DFT results

According to r2SCAN, Pd<sub>6</sub>CrTe<sub>2</sub> (I4mm) has a size of the spin moment per chromium atom with spin-orbit interaction included of 3.45 Bohr magnetons.
According to r2SCAN, ThAg<sub>6</sub>F<sub>12</sub> (R-3) has a size of the spin moment per silver atom with spin-orbit interaction included of 0.21 Bohr magnetons and a spin contribution to the total magnetic moment with SOC of 1.94 μB per formula unit.
According to r2SCAN, TlNpGeO5 (C2/c) has a size of the spin moment per neptunium atom with spin-orbit interaction included of 1.68 Bohr magnetons.
According to r²SCAN+rVV10, NpThCa<sub>2</sub>As<sub>4</sub> (P2/m) has a size of the spin moment per neptunium atom with spin-orbit interaction included of 3.00 Bohr magnetons.
According to r2SCAN, Ni<sub>3</sub>TaSe<sub>4</sub> (P-43m) has a size of the spin moment per nickel atom with spin-orbit interaction included of 0.81 Bohr magnetons and a spin contribution to the total magnetic moment with SOC of 2.99 μB per formula unit.
According to r²SCAN+U, PuPtRa<sub>2</sub>O<sub>6</sub> (Fm-3m) has a size of the spin moment per plutonium atom with spin-orbit interaction included of 3.32 Bohr magnetons and a spin contribution to the total magnetic moment with SOC of 3.84 μB per formula unit.
According to r2SCAN, InPu (P4/mmm) has a size of the spin moment per plutonium atom with spin-orbit interaction included of 5.18 Bohr magnetons.
At the r2SCAN level, NbFeIrGa (F-43m) shows a size of the spin moment per iron atom with spin-orbit interaction included of 2.32 Bohr magnetons.
According to r2SCAN, GdOs2GeSi (I4mm) has a size of the spin moment per gadolinium atom with spin-orbit interaction included of 7.08 Bohr magnetons and a spin contribution to the total magnetic moment with SOC of 7.21 μB per formula unit.
According to r2SCAN, AgIrEuH<sub>6</sub> (F-43m) has a size of the spin moment per europium atom with spin-orbit interaction included of 6.67 Bohr magnetons and a spin contribution to the total magnetic moment with SOC of 6.98 μB per formula unit.
At the r2SCAN level, Sc<sub>2</sub>CoIO<sub>8</sub> (Cmmm) shows a size of the spin moment per cobalt atom with spin-orbit interaction included of 2.88 Bohr magnetons.
According to r2SCAN, Li<sub>3</sub>CmAs<sub>2</sub> (P-3m1) has a magnitude of the Cm spin magnetic moment with spin-orbit coupling of 6.66 Bohr magnetons and a spin contribution to the total magnetic moment with SOC of 6.84 μB per formula unit.